Crystal, Space group, Functional, Remark, MgHg2STe2–MgHg2SSe2 mixing energy (Cm endmembers as reference) [meV per atom]
Hg4Mg2S2TeSe3, #1, optPBE-vdW, doubtful: it includes the strain energy of another functional's geometry, -2.688